Computed values

As3PO2S4 (P2_1/m, monoclinic); r²SCAN+D4; density: 3.04 g/cm³; energy above competing phases: 99 meV/atom
Fe5O4(PO4)2 (P-1, triclinic); r²SCAN+U; energy of formation: -1.9 eV/atom
KSmGeSe4 (P21); DFT-PBE (remark: 4f moments left out); net moment: 0.0 μB/atom
VN2Cl2 (Immm, orthorhombic); r²SCAN+rVV10; largest atomic moment: 1.83 μB; magnetisation: 0.00 T; lead of parallel spins over the best other order: -130 meV per magnetic atom
LiZrRhPb (P4mm, tetragonal); DFT-r2SCAN; net moment: 0.0 μB/atom
Rb2AgLuCl6 (Fm-3m, cubic); DFT-HSE06; volume: 30 Å³/atom
Li4CrO2F3 (P2_1/m, monoclinic); r²SCAN+rVV10; net moment: 0.0 μB/atom
Sc2IrAl (Fm-3m, cubic); DFT-PBE; density: 7.15 g/cm³; energy above competing phases: 28 meV/atom; cohesive energy: 5.48 eV/atom; states at Fermi level: 0.38 per eV per atom
GdAu4Zn2 (I4/mmm); DFT-r2SCAN; volume: 18 Å³/atom
MnGaAsTe (P-4m2, tetragonal); DFT-r2SCAN; net moment: 0.0 μB/atom
CsAcHgTe3 (Cmcm, orthorhombic); DFT-r2SCAN; density: 6.14 g/cm³; energy above competing phases: -21 meV/atom; cohesive energy: 3.20 eV/atom
GeC3P (C2/m, monoclinic); r²SCAN+rVV10; energy of formation: 0.2 eV/atom
LuSc3N4 (Pm-3m, cubic); DFT-HSE06; theoretical band gap: 0.8 eV
TlI (thallous iodide) (R-3, rhombohedral); r²SCAN+rVV10; density: 6.72 g/cm³; energy above competing phases: 84 meV/atom; cohesive energy: 2.54 eV/atom; vs experiment: TlI (Cmcm): density = 7.056 g/cm³, cohesive energy = 425 kJ/mol (heats of formation)
Cu5Fe3S6Cl2 (I-43m, cubic); DFT-r2SCAN; theoretical band gap: 0.6 eV
K3Ni2Br4Cl3 (Immm, orthorhombic); r²SCAN linear response; magnon bandwidth by linear response: 176 meV; Curie-Weiss temperature by linear response: -608 K; magnon speed by linear response: 91.4 km/s
Tm2Ir2H3 (Im-3m, cubic); DFT-r2SCAN (remark: 4f moments left out); net moment: 0.0 μB/atom
LiVI3 (R3c, rhombohedral); r²SCAN+rVV10; net moment: 0.6 μB/atom
Ba5MoSi2O12 (C2, monoclinic); DFT-r2SCAN; net moment: 0.0 μB/atom
Mn2Ni2GeSb (I-42d, tetragonal); DFT-r2SCAN; volume: 16 Å³/atom
CeFeSi3 (I4mm, tetragonal); DFT-r2SCAN; density: 5.78 g/cm³; energy above competing phases: 9 meV/atom; cohesive energy: 5.04 eV/atom; states at Fermi level: 0.51 per eV per atom
Lu3Ir4Ge4 (Immm, orthorhombic); DFT-r2SCAN; energy of formation: -0.8 eV/atom
SrAgP (P-6m2, hexagonal); HSEsol; theoretical band gap: 0.0 eV
Li3FeF6 (trilithium hexafluoroferrate) (R-3, rhombohedral); DFT-r2SCAN; density: 3.06 g/cm³; cohesive energy: 4.41 eV/atom
Mn2N (P4/nmm), double counting: following, kelvin: 600; PBEsol+DMFT at 600 K, paramagnetic; paramagnet's gap by DMFT: 0.0 eV; paramagnet's largest lasting local moment along one axis by DMFT: 4.2 μB; largest instantaneous local moment along one axis by DMFT: 4.27 μB
LaCoSi (I4_1md, tetragonal); DFT-PBE; net moment: 0.0 μB/atom
ZrAl (P4/mmm, tetragonal); DFT-r2SCAN; volume: 19 Å³/atom
KTlO2 (R-3m); r²SCAN+rVV10; net moment: 0.0 μB/atom
CrB-type YCo (Cmcm, orthorhombic); PBEsol+DMFT at 600 K with a fixed double counting; magnetic ions' share of the states at the poorer edge of the gap by DMFT, taken as 0 if there is no gap or a wide band sets it: 0.0 %
MgSe (magnesium selenide) (P4_332, cubic); GW (G₀W₀@HSE06); theoretical band gap: 4.1 eV; vs experiment: MgSe (zinc blende, F-43m): band gap = 4.05 eV (300 K)
NbFe4Al8 (I4/mmm, tetragonal); DFT-r2SCAN; density: 4.93 g/cm³; energy above competing phases: 22 meV/atom; cohesive energy: 4.44 eV/atom; states at Fermi level: 0.44 per eV per atom
Tl5Be3F11 (P3m1); DFT-HSE06; theoretical least direct gap: 5.02 eV